DFT results

(001)-oriented rutile GeO2 surface, t_film = 8.7 Å by PBE → electron affinity χ 6.37 eV
(100)-oriented Na2Ag2OTe surface (Cmm2), t_film = 16.3 Å by PBE+D3(BJ) → E_vac − E_VBM 4.24 eV
AlIn2P3 (P-3m1) by PBEsol → a 3.765 angstrom, unit cell dimension c 9.219 angstrom, density ρ 5.129 g/cm3, average nearest-neighbor distance 2.627 angstrom, shortest interatomic distance 2.550 angstrom
fcc Ir (Fm-3m) by PBE → N(E) within ~0.2 eV of EF 0.973 states/eV per atom, Fermi-surface average of vF 7.545 10⁵ m/s
(110)-oriented SnMn2W surface (Fm-3m), t_film = 4.3 Å by r2SCAN (remark: doubtful) → N(E) within ~0.2 eV of EF 1.567 states/eV per atom
ordered MoS1.75Se0.25 (P3m1), V_Mo^0 (site 3 of 4), simulation box of 48 atoms by r2SCAN (remark: doubtful: the moment doesn't fit the electron count, so bands are partly filled on this k-mesh) → net spin magnetisation per cell 1.5 μ_B, maximum spin magnetic moment on a single atom 0.182 μ_B
Sc2In2AlN5 (Imm2), (010) surface, 6.8 Å film by SevenNet-0 (machine-learned potential) → surface formation energy 0.66 J m-2
(10-10)-oriented GaSc2N3 surface (P-3m1), t_film = 5.4 Å by PBEsol → electron affinity χ 3.27 eV
(100)-oriented FeB-type TiSi surface, t_film = 9.7 Å by WC → N(E) within ~0.2 eV of EF 0.528 states/eV per atom
SrPd2Ge2 (I4/mmm), (100) surface, 8.7 Å film by PBEsol → surface formation energy 1.04 J m-2
ZrLi2TeO6 (R3), vanadium-on-Te substitution, 1 out of 4 by PBEsol → net spin magnetisation per cell 0.999 μ_B, maximum spin magnetic moment on a single atom 0.182 μ_B
SnBiSbTe4 (R-3m), sheet, 2 layers by rVV10 → cleavage energy 0.42 J m-2